Computed values

* hexafluorobutadiene adsorbed on hydroxylated wurtzite ZnO(10-10), with 3.0 terminal OH, 3.0 bridging OH and 3.0 H2O per nm², associative (non-dissociative) adsorption at 0.75 nm⁻²: RPBE-D3//r²SCAN+rVV10 (remark: not checked against measurements; at best metastable, as a reacted form is lower in r2SCAN+rVV10) Ead (negative values indicate attraction to the surface) -0.36 eV
* CF2 on hydroxylated rutile SnO2(110) (4.7 terminal OH, 4.7 bridging OH per nm²), associative (non-dissociative) adsorption at 0.78 nm⁻²: HSE06-D3//r²SCAN+rVV10 (remark: not checked against measurements; depends on the slab's thickness; at best metastable, as a reacted form is lower in r2SCAN+rVV10; a bond of the surface opens) Ead (negative values indicate attraction to the surface) -1.64 eV
* acetone adsorbed on Ir(111), with a quarter layer of O in fcc hollows (2×2), associative (non-dissociative) adsorption at 0.98 nm⁻²: r²SCAN+rVV10 (remark: not checked against measurements) Ead (negative values indicate attraction to the surface) -1.15 eV
* TaI5-adsorbed α-cristobalite SiO2 (101) surface, 4.9 single silanol groups/nm², associative (non-dissociative) adsorption at 0.61 nm⁻²: ωB97M-V//r²SCAN+rVV10 (remark: the same calculation in r2SCAN+rVV10 missed its lab check) Ead (negative values indicate attraction to the surface) -1.26 eV
* SiH3CH3 adsorbed on Si-terminated IrSi(011) (axes b < a < c) precovered with 3.2 (Cp) per nm², in-plane cell area 1.57 nm²: r²SCAN+rVV10//rev-vdW-DF2 (remark: the same calculation in rev-vdW-DF2 missed its lab check on clean surfaces) adsorption energy, with more negative values meaning stronger binding -0.32 eV
* iPrOH adsorbed on Si(100)-(2×1), with one H on each dimer atom, coverage 0.85 per nm², intact: rev-vdW-DF2//r²SCAN+rVV10 (remark: not checked against measurements) Ead (negative values indicate attraction to the surface) -0.32 eV
* adsorbed CH3NCH2 on Sc–Si-terminated ScSi(010) (lattice constants ordered c < a < b): r²SCAN+rVV10//rev-vdW-DF2 (remark: the same calculation in rev-vdW-DF2 missed its lab check; the program warned about an electronic state) adsorption energy, with more negative values meaning stronger binding -1.85 eV, formation energy relative to CH4(g), NH3(g) and H2(g) 1.64 eV
* GaMe3 adsorbed on Ge(100)-(2×1), with one OH and one H on each dimer, and every OH on the same side of the row, associative (non-dissociative) adsorption at 0.78 nm⁻²: rev-vdW-DF2//r²SCAN+rVV10 (remark: not checked against measurements; at best metastable, as a reacted form is lower in r2SCAN+rVV10) Ead (negative values indicate attraction to the surface) -0.89 eV
* atomic H adsorbed on fluorinated anatase TiO2(101), with 5.2 terminal F and 5.2 bridging F per nm², coverage of 0.86 × 10¹⁴ cm⁻²: rev-vdW-DF2//r²SCAN+rVV10 (remark: not checked against measurements; a self-trapped state could be lower; the gap nearly closes, so it's sensitive to the cell and method) Ead (negative values indicate attraction to the surface) -2.36 eV, binding energy relative to ½ H2 (negative = more stable than ½ H2) 0.07 eV
* NH2 adsorbed on AlN(0001), with NH2 on three in four of the top Al atoms and NH3 on the rest, associative (non-dissociative) adsorption at 1.00 nm⁻²: rev-vdW-DF2//r²SCAN+rVV10 (remark: not checked against measurements; the slab has an unscreened polarization field) Ead (negative values indicate attraction to the surface) -0.28 eV
* N2H4 adsorbed on Mo(110) precovered with 1.7 (Cp) per nm², 1.75 nm² cell: RPBE//rev-vdW-DF2 (remark: the same calculation in rev-vdW-DF2 missed its lab check on clean surfaces) adsorption energy, with more negative values meaning stronger binding -0.49 eV
* TiCl4 on defective single-layer MoS2 (unsupported), with 1 in 16 S sites of the top S layer vacant, associative (non-dissociative) adsorption at 0.72 nm⁻²: RPBE-D3//r²SCAN+rVV10 (remark: not checked against measurements) Ead (negative values indicate attraction to the surface) -0.54 eV
* BCl3 adsorbed on GaN(0001), with NH2 on three in four of the top Ga atoms and NH3 on the rest, coverage 0.95 per nm², intact: RPBE-D3//r²SCAN+rVV10 (remark: not checked against measurements; the slab has an unscreened polarization field) Ead (negative values indicate attraction to the surface) -0.84 eV
* AlH(CH3)I* on Al/Sc-terminated Al3Sc(111): optB88-vdW//rev-vdW-DF2 (remark: the same calculation in rev-vdW-DF2 missed its lab check; some starts fell apart, so it may be short-lived) adsorption energy, with more negative values meaning stronger binding -1.91 eV, formation energy referenced to solid Al and gas-phase CH4, HI and H2 -2.01 eV
* EtOH adsorbed on bare Si0.5Ge0.5(100), with buckled dimers (p(2×2)), associative (non-dissociative) adsorption at 0.82 nm⁻²: RPBE-D3//r²SCAN+rVV10 (remark: the same calculation in r2SCAN+rVV10 missed its lab check; one random arrangement of the alloy) Ead (negative values indicate attraction to the surface) -0.87 eV
* SiCl3I adsorbed on the Si-terminated CoSi2(111) surface: rev-vdW-DF2 (remark: this method missed its lab check) adsorption energy, with more negative values meaning stronger binding -0.49 eV, formation energy referenced to gas-phase HCl, SiH4, HI and H2 -3.48 eV